First-principles data

HSE gives the hafnium–zirconium complex (Hf<sub>Al</sub>–Zr<sub>Al</sub>) in wurtzite AlN (space group P6<sub>3</sub>mc) (charge -1, spin 1/2, about Cs symmetry, nucleus: Al with 4 N at 1.88 to 1.90 Å, 5.41 Å from the atom with the most spin, mean of 2 alike) (remark: the isotropic part lacks core polarization) an a<sub>iso</sub>(²⁷Al) of 7.96 MHz and a ²⁷Al anisotropic hyperfine constant b (A∥ = a + 2b) of 0.49 MHz.